| Formula | Space group | Theory | Remark | Result |
|---|---|---|---|---|
| Sr(VO)2(PO4)2·4H2O | Cc | r2SCAN+U | - | Pugh's ratio B/G 2.07; longitudinal sound velocity 6.47 km s⁻¹; transverse elastic wave velocity v_t 3.51 km s⁻¹; Debye velocity 3.91 km s⁻¹; Debye temperature (Θ_D) 551 K; minimum lattice thermal conductivity 1.7 W/(m K) |
| intermetallic SrCa2Pd7Pt2 | R-3m, No. 166 | DFT-r2SCAN | - | average partial charge on strontium by Bader partitioning 1.43 e; average partial charge on calcium by Bader partitioning 1.39 e; average partial charge on palladium by Bader partitioning -0.46 e; average partial charge on platinum by Bader partitioning -0.51 e |
| intermetallic Sr3Au4Al4 | Immm, No. 71 | DFT-r2SCAN | - | ε_2^inter(0.5 eV) 51; ε_2^inter(0.75 eV) 49; ε_2^inter(1 eV) 29; ε_2^inter(1.25 eV) 22; ε_2^inter(1.5 eV) 20; ε_2^inter(2 eV) 12 |
| PbTe | P63/mmc | r2SCAN+rVV10 | - | principal EFG component V_zz at the Pb site 1.84 ×10²¹ V/m²; EFG asymmetry parameter η at the Pb site 0.00; principal EFG component V_zz at the Te site -1.69 ×10²¹ V/m²; EFG asymmetry parameter η at the Te site 0.00 |
| C16H15NO | P1, No. 1 | r2SCAN+rVV10 | - | number of electrons in occupied 2p states per C atom 2.8; occupied C 2p band center relative to the valence band maximum -4.67 eV; number of electrons in occupied 1s states per H atom 0.7; occupied H 1s band center relative to the valence band maximum -5.40 eV; number of electrons in occupied 2p states per O atom 4.7; occupied O 2p band center relative to the valence band maximum -2.99 eV |
| intermetallic Hf3Ru4Ga | R-3m, No. 166 | DFT-r2SCAN | metallic, and in good metals electrons carry most of the heat | Pugh's ratio B/G 2.20; longitudinal sound velocity 5.10 km s⁻¹; transverse elastic wave velocity v_t 2.71 km s⁻¹; Debye velocity 3.03 km s⁻¹; Debye temperature (Θ_D) 358 K; minimum lattice thermal conductivity 0.92 W/(m K) |
| iron platinum antimonide (Fe3PtSb8) | P2/m, No. 10 | DFT-r2SCAN | - | average partial charge on iron by Bader partitioning 0.07 e; average partial charge on platinum by Bader partitioning -0.87 e; average partial charge on antimony by Bader partitioning 0.08 e |
| NaRaTiNbO6 | F-43m | DFT-HSE06 | - | theoretical smallest direct band-gap energy E_g,dir 3.02 eV; theoretical electronic band gap E_g with SOC included 2.99 eV; theoretical E_g^dir (with SOC) 2.99 eV |